First-principles data

Formula, Symmetry, System, Method, Work function [eV]
Y5ScAl4, #123, "(110) face, d_slab = 5.0 Å", HSE06, 2.98
CuSn2, Fm-3m, "(111) surface, 14.8 Å film", PBEsol, 4.20